Formula  Case  Functional  Remark  ²⁹Si isotropic hf coupling (Axx + Ayy + Azz)/3 [MHz]  ²⁹Si anisotropic hyperfine parameter b (with A∥ = a + 2b) [MHz]
diamond cubic Si  complex formed by Sb on a lattice site and C on a lattice site, charge 0, spin 1/2, about C3v symmetry, nucleus: Si with 4 Si at 2.34 to 2.36 Å, 6.38 Å from the atom with the most spin, mean of 3 alike  DFT-HSE06  the isotropic part lacks core polarization  -11.8  -1.13
beta-SiC  C self-interstitial, 3C polytype, charge +1, spin 1/2, about D2 symmetry, nucleus: Si with 4 C at 1.86 to 1.89 Å, 4.4 Å from the atom with the most spin, mean of 4 alike  PBEsol on HSE06 geometries  the isotropic part lacks core polarization  -17.1  -1.73
β-Si3N4  N vacancy, charge -2, spin 1/2, on the N site with 3 Si at a mean 1.74 Å, about Cs symmetry, nucleus: Si with 4 N at 1.71 to 1.75 Å, 5.19 Å from the atom with the most spin, mean of 2 alike  PBEsol on HSE06 geometries  the isotropic part lacks core polarization  -62.7  -2.50